| formula | symmetry | method | second-order elastic constant C44 [GPa] | Poisson's ratio νH in the Hill approximation |
|---|---|---|---|---|
| YLi2Sn2 | P4/nmm | PET-OMat-S (machine-learned potential) | 28.55 | 0.286 |